Task: estimate the HSE06 result for Zn$_2$Ca$_2$SiGe (P$\bar{6}$m2, No. 187).
Answer: polycrystalline shear modulus in the Voigt-Reuss-Hill approximation 45.11 GPa, polycrystalline Young's modulus (Hill) 106.2 GPa, C11 154.6 GPa, C12 31.30 GPa, C13 25.02 GPa and C33 64.81 GPa

Task: estimate the r²SCAN result for PtBa$_2$H$_4$ (I4/mmm, No. 139) (remark: doubtful: two programs disagree under PBEsol).
Answer: ⟨ε$_∞$⟩ 6.097, n$_{avg}$ (long-wavelength limit, mean over directions) 2.469 and birefringence Δn (n$_e$ − n$_o$) -0.241

Q: What does LDA give for ordered Ba$_{0.25}$Sr$_{0.75}$S (P4/mmm, No. 123)?
A: The electron effective mass is 0.40 m0.

Task: estimate the CAM-B3LYP result for Al$_3$GaInN$_5$ (R3m, No. 160) (biaxial ε$_∥$ = +1.5%, (0001) plane) (remark: doubtful: the k-mesh, or the interpolation on it, may be too coarse).
Answer: calculated band gap E$_g$ 6.35 eV